First-principles data

F on O's site in amorphous In-Ga-Zn oxide (In:Ga:Zn = 1:2:1), at an O site originally bonded to Ga at 1.85 Å, Ga at 1.86 Å, In at 2.22 Å
functional: HSE06 hybrid DFT
remark: a learned potential made the glass; not checked against measurements; one site in one model
charge-state transition level (-1/+1) under the CBM: -0.56 eV

N dopant at the O site of amorphous Ga-Zn-O with cation ratio Ga:Zn = 1:5, site average
functional: HISS
remark: a learned potential made the glass; not checked against measurements, and a related check on crystals missed
charge-state transition level (-1/+1) under the CBM: 1.49 eV
charge-state transition level (-1/+1) referenced to the VBM: 1.93 eV

N on O's site in amorphous InGaZnO4, at an O site originally bonded to Ga at 1.81 Å, Zn at 2.00 Å, In at 2.10 Å
functional: r2SCAN meta-GGA
remark: a learned potential made the glass; not checked against measurements, and a related check on crystals missed; a single hole may be bound too weakly; one site in one model
charge-state transition level (0/+1) under the CBM: 0.72 eV
charge-state transition level (-1/0) under the CBM: 0.46 eV
charge-state transition level (0/+1) referenced to the VBM: 0.53 eV
charge-state transition level (-1/0) referenced to the VBM: 0.79 eV

Bi adatom on free-standing monolayer h-BN
functional: r2SCAN+rVV10+SOC
remark: the conduction band edge is a weakly bound state; such values missed their lab check
charge-state transition level (-1/0) under the CBM: 0.66 eV

O vacancy in amorphous Ga–Zn–O with a cation ratio Ga:Zn of 2:1, N = 168 atoms, sample 3
functional: r2SCAN meta-GGA
remark: a learned potential made the glass; not checked against measurements; the RPA puts such levels lower in energy
+2/0 transition level depth below the conduction band edge, from the global-minimum site of each charge state: -0.17 eV

N on O's site in amorphous In-Ga-Zn oxide (In:Ga:Zn = 1:4:1), at an O site originally bonded to Ga at 1.83 Å, Ga at 1.87 Å, In at 2.25 Å
functional: r2SCAN meta-GGA
remark: a learned potential made the glass; not checked against measurements, and a related check on crystals missed; the RPA puts such levels lower in energy; one site in one model
charge-state transition level (-1/+1) under the CBM: 1.00 eV

an interstitial O2 molecule in amorphous In-Ga oxide (In:Ga = 1:1), mean over sites beside voids
functional: HSE06 hybrid DFT
remark: a learned potential made the glass; not checked against measurements, and a related check on crystals missed
charge-state transition level (-2/0) under the CBM: 0.58 eV
charge-state transition level (-1/0) under the CBM: 0.67 eV
charge-state transition level (-2/-1) under the CBM: 0.47 eV

nitrogen incorporated in place of oxygen in an amorphous oxide of In, Ga and Zn in the atomic ratio 3:2:1, O site originally coordinated by Ga (1.84 Å) and two In (2.08 and 2.11 Å)
functional: HISS
remark: a learned potential made the glass; not checked against measurements, and a related check on crystals missed; one site in one model
charge-state transition level (-1/+1) under the CBM: 0.77 eV
charge-state transition level (-1/+1) referenced to the VBM: 2.63 eV

oxygen interstitial (O_i) in amorphous In-Ga oxide with In:Ga = 1:5, site where the 0 charge state forms a peroxide anion, each O coordinated to two Ga, at 1.93 and 2.01 Å for one O and 1.94 and 2.18 Å for the other
functional: HSE06 hybrid DFT
remark: a learned potential made the glass; not checked against measurements, and a related check on crystals missed; a single hole may be bound too weakly; one site in one model
charge-state transition level (-1/0) under the CBM: 0.91 eV
charge-state transition level (-2/-1) under the CBM: 1.92 eV
charge-state transition level (-1/0) referenced to the VBM: 2.28 eV
charge-state transition level (-2/-1) referenced to the VBM: 1.27 eV

self-localized holes in the peroxide configuration (q = +2) in an amorphous In-Zn-O network with 2 In to every 1 Zn, on atoms within a few Å of an O site at the top of the valence band, originally bonded to Zn at 1.89 Å, In at 2.05 Å, Zn at 2.10 Å, In at 2.19 Å
functional: HSE06 hybrid DFT
remark: a learned potential made the glass; not checked against measurements, and a related check on crystals missed; one site in one model; includes a lasting rearrangement of the glass
charge-state transition level (0/+2) under the CBM: 1.21 eV
charge-state transition level (0/+2) referenced to the VBM: 0.77 eV

F dopant at the O site of amorphous In-Ga-O with cation ratio In:Ga = 3:1, O site, d(O–In) = 2.15, 2.16, 2.17, 2.21 Å in the pristine structure
functional: r2SCAN meta-GGA
remark: a learned potential made the glass; not checked against measurements; one site in one model; in a larger cell the conduction band may take its electrons
charge-state transition level (-1/+1) under the CBM: -0.87 eV

interstitial O in a non-crystalline In-Ga-Zn mixed oxide (In:Ga:Zn = 3:1:2 by moles of metal), peroxide-type site, coordination in charge state 0: O_a (Ga 1.89 Å, In 2.25 Å), O_b (In 2.29 Å, In 2.31 Å)
functional: HISS
remark: a learned potential made the glass; not checked against measurements, and a related check on crystals missed; a single hole may be bound too weakly; one site in one model; a lower form of another sort isn't counted
charge-state transition level (-1/0) under the CBM: 0.18 eV
charge-state transition level (-2/-1) under the CBM: 2.22 eV
charge-state transition level (-1/0) referenced to the VBM: 2.86 eV
charge-state transition level (-2/-1) referenced to the VBM: 0.82 eV

interstitial O₂ molecule in a-InGaZnO of composition In:Ga:Zn = 1:3:2, averaged over sites lining the voids
functional: HISS
remark: a learned potential made the glass; not checked against measurements, and a related check on crystals missed
charge-state transition level (-2/0) under the CBM: 1.15 eV
charge-state transition level (-1/0) under the CBM: 1.25 eV
charge-state transition level (-2/-1) under the CBM: 1.05 eV

interstitial O in amorphous In-Ga-Zn oxide (In:Ga:Zn = 5:1:6), at a site where it rests at charge 0 as a peroxide ion, with O bonded to In at 2.17 Å, Zn at 2.21 Å, In at 2.55 Å, and O bonded to In at 2.13 Å, In at 2.38 Å, In at 2.41 Å
functional: HISS
remark: a learned potential made the glass; not checked against measurements, and a related check on crystals missed; a single hole may be bound too weakly; one site in one model
charge-state transition level (-1/0) under the CBM: 0.32 eV
charge-state transition level (-2/-1) under the CBM: 1.44 eV
charge-state transition level (-1/0) referenced to the VBM: 2.62 eV
charge-state transition level (-2/-1) referenced to the VBM: 1.50 eV

hydrogen interstitial (H_i) in amorphous Ga-Zn oxide with Ga:Zn = 5:1, N = 174 atoms, sample 3
functional: HISS
remark: a learned potential made the glass; not checked against measurements
position of the (+1/-1) defect level below the bottom of the conduction band (energetically most favourable site for each charge, hydride centres only at -1): 0.21 eV
+1/-1 transition level depth below the conduction band edge, from the global-minimum site of each charge state: 0.21 eV

self-trapped holes (a peroxide at charge +2) in amorphous In-Ga oxide (In:Ga = 2:1), on atoms within a few Å of an O site at the top of the valence band, originally bonded to Ga at 1.86 Å, Ga at 1.87 Å, In at 2.15 Å
functional: HSE06 (relaxed in HSE06)
remark: a learned potential made the glass; not checked against measurements, and a related check on crystals missed; one site in one model
charge-state transition level (0/+2) under the CBM: 1.36 eV
charge-state transition level (0/+2) referenced to the VBM: 1.23 eV

oxygen interstitial in a-Ga₂O₃, at a site where it rests at charge 0 as a peroxide ion, with O bonded to Ga at 1.93 Å, Ga at 1.95 Å, and O bonded to Ga at 1.93 Å
functional: r2SCAN meta-GGA
remark: a learned potential made the glass; not checked against measurements, and a related check on crystals missed; a single hole may be bound too weakly; one site in one model
charge-state transition level (-1/0) under the CBM: 1.00 eV
charge-state transition level (-2/-1) under the CBM: 1.08 eV
charge-state transition level (-1/0) referenced to the VBM: 1.51 eV
charge-state transition level (-2/-1) referenced to the VBM: 1.43 eV

interstitial O in amorphous In2O3, at a site where it rests at charge 0 as a peroxide ion, with O bonded to In at 2.18 Å, In at 2.49 Å, In at 2.54 Å, and O bonded to In at 2.11 Å, In at 2.36 Å, In at 2.45 Å
functional: HSE06 (relaxed in HSE06)
remark: a learned potential made the glass; not checked against measurements, and a related check on crystals missed; one site in one model
charge-state transition level (-1/0) under the CBM: 0.62 eV
charge-state transition level (-2/-1) under the CBM: 1.34 eV
charge-state transition level (-2/0) referenced to the VBM: 0.97 eV
charge-state transition level (-1/0) referenced to the VBM: 1.33 eV
charge-state transition level (-2/-1) referenced to the VBM: 0.61 eV

O-vacancy defect in a-In-Ga-Zn-O of metal composition In:Ga:Zn = 2:1:1 (atomic), site average
functional: HSE06 hybrid DFT
remark: a learned potential made the glass; not checked against measurements; the RPA puts such levels lower in energy; some of its traps are shallow in r2SCAN, and may ionise in a larger cell
charge-state transition level (0/+2) under the CBM: -0.26 eV
thermodynamic transition level ε(+2/0) measured downwards from the CBM, after any downhill hop in each charge state: -0.43 eV
ε(+2/0) referenced downward from E_CBM, both charge states constrained to one site: -0.01 eV

nitrogen incorporated in place of oxygen in an amorphous oxide of In, Ga and Zn in the atomic ratio 3:1:1, O site originally coordinated by Zn (1.91 Å) and two In (2.02 and 2.03 Å)
functional: r2SCAN meta-GGA
remark: a learned potential made the glass; not checked against measurements, and a related check on crystals missed; the RPA puts such levels lower in energy; one site in one model
charge-state transition level (-1/+1) under the CBM: 0.28 eV

oxygen interstitial (O_i) in amorphous In-Zn oxide with In:Zn = 1:1, at a site where it rests at charge 0 as a peroxide ion, with O bonded to Zn at 1.94 Å, In at 2.22 Å, Zn at 2.38 Å, and O bonded to Zn at 1.95 Å, In at 2.28 Å, Zn at 2.47 Å
functional: r2SCAN meta-GGA
remark: a learned potential made the glass; not checked against measurements, and a related check on crystals missed; the RPA puts such levels lower in energy; one site in one model
charge-state transition level (-2/0) under the CBM: 0.39 eV

Cl dopant at the O site of amorphous In-Ga-O with cation ratio In:Ga = 1:2, 3-fold O site, pre-defect bonds to Ga of 1.87/1.88/2.04 Å
functional: HSE06 (relaxed in HSE06)
remark: a learned potential made the glass; not checked against measurements; one site in one model
charge-state transition level (-1/+1) under the CBM: -0.70 eV

N on O's site in amorphous In-Ga-Zn oxide (In:Ga:Zn = 1:1:4), at an O site originally bonded to Ga at 1.82 Å, Zn at 1.89 Å, Zn at 1.92 Å
functional: HISS
remark: a learned potential made the glass; not checked against measurements, and a related check on crystals missed; one site in one model
charge-state transition level (-1/+1) under the CBM: 1.26 eV
charge-state transition level (-1/+1) referenced to the VBM: 2.05 eV

O-vacancy defect in a-In-Ga-Zn-O of metal composition In:Ga:Zn = 2:1:3 (atomic), site average
functional: HSE06 (relaxed in HSE06)
remark: a learned potential made the glass; not checked against measurements; the RPA puts such levels lower in energy; leaves out sites that trap nothing, so probably too deep for the whole film; some of its traps are shallow in r2SCAN, and may ionise in a larger cell
charge-state transition level (0/+2) under the CBM: -0.24 eV
thermodynamic transition level ε(+2/0) measured downwards from the CBM, after any downhill hop in each charge state: -0.48 eV
ε(+2/0) referenced downward from E_CBM, both charge states constrained to one site: -0.02 eV

self-localized holes in the peroxide configuration (q = +2) in an amorphous Ga-Zn-O network with 1 Ga to every 2 Zn, on atoms at most a few Å from an O site at the VB maximum, starting bond distances to Ga/Zn/Zn = 1.82/1.90/1.92 Å
functional: HSE06 hybrid DFT
remark: a learned potential made the glass; not checked against measurements, and a related check on crystals missed; one site in one model
charge-state transition level (0/+2) under the CBM: 1.91 eV
charge-state transition level (0/+2) referenced to the VBM: 0.85 eV

interstitial H in a non-crystalline In-Ga-Zn mixed oxide (In:Ga:Zn = 2:3:1 by moles of metal), sample-averaged value
functional: HSE06 (relaxed in HSE06)
remark: a learned potential made the glass; not checked against measurements; the RPA puts such levels lower in energy
position of the (+1/-1) defect level below the bottom of the conduction band (energetically most favourable site for each charge, hydride centres only at -1): -0.77 eV

fluorine incorporated in place of oxygen in an amorphous oxide of In, Ga and Zn in the atomic ratio 4:2:3, host O site with Ga/Zn/Zn/In neighbours originally at 1.88/2.05/2.06/2.41 Å
functional: HSE06 hybrid DFT
remark: a learned potential made the glass; not checked against measurements; one site in one model
charge-state transition level (-1/+1) under the CBM: -0.61 eV

chlorine incorporated in place of oxygen in an amorphous oxide of In, Ga and Zn in the atomic ratio 5:1:3, O site originally coordinated by Ga (1.79 Å), Zn (1.88 Å) and In (2.10 Å)
functional: r2SCAN meta-GGA
remark: a learned potential made the glass; not checked against measurements; one site in one model; in a larger cell the conduction band may take its electrons
charge-state transition level (-1/+1) under the CBM: -1.10 eV

O-vacancy defect in a-In-Ga-Zn-O of metal composition In:Ga:Zn = 4:1:1 (atomic), N = 174 atoms, sample 6
functional: DD-PBE0
remark: a learned potential made the glass; not checked against measurements
+2/0 transition level depth below the conduction band edge, from the global-minimum site of each charge state: -0.06 eV

F dopant at the O site of amorphous Ga-Zn-O with cation ratio Ga:Zn = 1:1, on O site, pre-defect bond distances 1.83 Å to Ga and 1.97/2.07/2.31 Å to Zn
functional: DD-PBE0
remark: a learned potential made the glass; not checked against measurements; one site in one model
charge-state transition level (-1/+1) under the CBM: 0.13 eV

molecular O₂ interstitial defect in amorphous InZnO (In/Zn = 1/2), at a site beside a void where it rests at charge -1 as a superoxide ion, with O bonded to Zn at 2.08 Å, Zn at 2.15 Å, Zn at 2.49 Å, and O bonded to In at 2.22 Å, In at 2.47 Å
functional: r2SCAN meta-GGA
remark: a learned potential made the glass; not checked against measurements, and a related check on crystals missed; one site in one model; includes a lasting rearrangement of the glass
charge-state transition level (-2/-1) under the CBM: 0.23 eV

hydrogen interstitial (H_i) in amorphous In-Zn oxide with In:Zn = 1:5, sample-averaged value
functional: r2SCAN meta-GGA
remark: a learned potential made the glass; not checked against measurements; the RPA puts such levels lower in energy
position of the (+1/-1) defect level below the bottom of the conduction band (energetically most favourable site for each charge, hydride centres only at -1): -1.09 eV